Simulation summary

We ran PBEsol on Y3Au2 in P4/mbm and found that its density ρ is 9.01 g/cc and its D(EF) is 1.20 per eV per atom. We ran r²SCAN+rVV10 on 1T-silicon ditelluride and found that its volume per atom is 27.9 Å^3/atom. When MgNa₂SiS₄ in C2, monoclinic is calculated with r2SCAN, the ion-clamped dielectric constant is 3.73, the frequency of the softest optical mode at the Brillouin-zone center is 75 cm-1, the maximum zone-center phonon frequency with LO-TO splitting is 566 cm-1 and the average frequency of the IR-active modes is 102 cm-1. We ran r²SCAN+rVV10 on GaMg₂N in P6₃/mmc, hexagonal and found that its formation enthalpy is -0.52 eV/atom. We ran PBEsol on C15 Ir₂Y and found that its room-temperature resistivity is 71.3 μΩ cm. We ran r²SCAN+rVV10 on scandium monosulphide in P6₃/mmc, hexagonal and found that its density ρ is 3.58 g/cc, its cohesion energy is 5.73 eV/atom and its D(EF) is 0.54 per eV per atom. Measurements on ScS (Fm-3m) find a density of 3.66 g/cm³ (x-ray). We ran r²SCAN+rVV10 on SnBiTe₄ in P3̄m1, trigonal and found that its −Re(ε)/Im(ε) at a wavelength of 300 nm is 1.03. When TiGaLiO₄ in Imma, orthorhombic is calculated with r2SCAN (remark: without LO-TO splitting), the highest Γ-point phonon frequency is 773 cm-1. When Cu₄RbTeS₂ in P4/mmm, tetragonal is calculated with PBEsol, the room-temperature resistivity is 35.6 μΩ cm. When CuTeSe in P3m1, trigonal is calculated with r2SCAN, the volume per atom is 20.9 Å^3/atom. We ran LDA on MoBe4C3 in R-3m and found that its TD-DFT optical penetration depth δp at λ = 30.4 nm is 16.3 nm, its TD-DFT optical penetration depth δp at λ = 58.4 nm is 8.0 nm, its TD-DFT reflectivity R at λ = 30.4 nm is 1.23 % and its TD-DFT reflectivity R at λ = 58.4 nm is 33.8 %. We ran r2SCAN on ReVO₆ in R3, rhombohedral and found that its magnetic moment is 0.00 μB per atom.